SevenNet-0 (machine-learned potential) gives a neutral Ti-on-Mo antisite (Ti_Mo) in trigonal MoNTi (P3m1) (27-atom supercell, referenced to the pure elements) a formation energy E_f of -1.49 eV. PET-OMat-S (machine-learned potential) predicts that monoclinic AlAsB₂Ga₃Sb₅ (Cm) has a bulk modulus K of 57 GPa. MACE-MPA-0 (machine-learned potential) predicts that a neutral Cl-on-Ca antisite (Cl_Ca) in novgorodovaite (CaCH₂O₃Cl) (32-atom supercell, referenced to the pure elements) has a formation energy E_f of 9.40 eV. PBEsol predicts that Rh-site Ir (Ir_Rh) (9-fold site) in hexagonal Al₅Rh₂ (P6₃/mmc) (site fraction 1/8) has a near-Fermi-level density of states (DOS, window half-width ≈ 0.4 eV) of 0.177 states/eV per atom. PBE predicts that Ba-site K (K_Ba) in cubic BaF₂ (Fm3̄m) (site fraction 1/8) has a net spin magnetic moment per cell of 1 Bohr magnetons and a largest local spin magnetic moment μ_spin of 0.097 Bohr magnetons. PBE predicts that KRbCrF6 (F-43m) (remark: doubtful) has a near-Fermi-level density of states (DOS, window half-width ≈ 0.4 eV) of 0.424 states/eV per atom and a spin polarization around the Fermi energy of 100 %. revPBE+D3(BJ) predicts that cubic ordered AlAs₀.₂₅P₀.₇₅ (P4̄3m) has a formation energy from the elements of -0.48 eV/atom. SevenNet-l3i5 (machine-learned potential) predicts that a neutral vacant P site (Vac_P) (site 4 of 4) in monoclinic Al₆AsP₄Sb (Cm) (36-atom supercell, referenced to the pure elements) has a formation energy E_f of 3.85 eV. SevenNet-0 (machine-learned potential) predicts that monoclinic BiSc₃Se₂Te₄ (Pm) has a bulk modulus K of 9 GPa. PBEsol predicts that the (001) surface of PtS2 (Pnnm) (3.7 Å film) has an ionisation energy of 4.79 eV. SevenNet-l3i5+D3(BJ) (machine-learned potential) gives P-site S (S_P) in tetragonal BP (I4̄m2) (doped at 1 in 16, biaxially strained by +1.6% in the (001) plane) a substitution energy of -0.30 eV. PBE gives a neutral P-on-Ga antisite in Ga2PSb (P-4m2) (32-atom cell) a mean outward NN displacement Δr around the defect of 0.006 Å and a greatest distance moved by any host atom of 0.207 Å.